Simulation summary

Q: What does HSE06 hybrid DFT give for an O vacancy near the interface of Al2SiO5 on GaN(0001) (1.5 Å into the amorphous Al2SiO5 from interface 2, the N face, (000-1), of GaN against Al2SiO5, at a site bonded to 2 Al + 1 Si) (remark: one site in one model; one charge is only metastable; the defect moves or rebonds away from this site; its rebonding leaves an atom further out short of a bond; a lower structure may be missing; this method missed its lab check)?
A: The thermodynamic charge-state transition energy (+2/+1) from the valence band top of GaN is 4.49 eV, the trap level (+2/+1) below EC of GaN is -1.28 eV, the (+2/+1) charge transition level above the VBM of amorphous Al₂SiO₅ is 5.41 eV, the (+2/+1) charge transition level below the CBM of amorphous Al₂SiO₅ is 0.30 eV, the thermodynamic charge-state transition energy (+2/0) from the valence band top of GaN is 3.28 eV and the trap level (+2/0) below EC of GaN is -0.07 eV.

Task: estimate the HSE06 hybrid DFT result for C_Ga near the Si₃N₄/GaN polar-face interfaces (depth 0.5 Å in the GaN, Ga-polar (0001) face against Si₃N₄, interface 1) (remark: one site in one model; one charge is only metastable; includes a wider rearrangement of the stack; this method missed its lab check).
Answer: thermodynamic charge-state transition energy (-1/-2) from the valence band top of GaN 4.07 eV, thermodynamic charge-state transition energy (-1/-3) from the valence band top of GaN 4.02 eV and thermodynamic charge-state transition energy (-2/-3) from the valence band top of GaN 3.97 eV

Q: What does HISS give for a near-interface V_Ga at SiO₂/GaN(1-100) (d = 3.4 Å from interface 2 into GaN, NN: 4 N) (remark: one site in one model; a metastable level in HSE06; the defect moves or rebonds away from this site; the same calculation in HSE06 missed its lab check)?
A: The thermodynamic charge-state transition energy (+3/0) from the valence band top of GaN is 1.12 eV.

Q: What does HSE06 hybrid DFT give for a near-interface interstitial H atom in the HfO₂-on-GaN(0001) stack (a-HfO₂/GaN(000-1) (N face) interface 2, 4.6 Å into the a-HfO₂, 1 O bonded at q = +1, 3 Hf bonded at q = -1) (remark: one site in one model; this method missed its lab check)?
A: The thermodynamic charge-state transition energy (+1/-1) from the valence band top of GaN is 2.78 eV, the trap level (+1/-1) below EC of GaN is 0.43 eV, the (+1/-1) charge transition level above the VBM of amorphous HfO₂ is 3.69 eV and the (+1/-1) charge transition level below the CBM of amorphous HfO₂ is 1.86 eV.

Q: What does HSE06 hybrid DFT give for an N vacancy with added H near the interface of Al2O3 on GaN(0001) (0.9 Å into the GaN from interface 2, the N face, (000-1), of GaN against Al2O3) (remark: one site in one model; a metastable level; the passivant doesn't stay bonded at the defect; an unsure charge correction; this method missed its lab check)?
A: The thermodynamic charge-state transition energy (+4/+3) from the valence band top of GaN is 0.84 eV, the thermodynamic charge-state transition energy (+3/+2) from the valence band top of GaN is 0.68 eV and the thermodynamic charge-state transition energy (+2/+1) from the valence band top of GaN is 3.00 eV.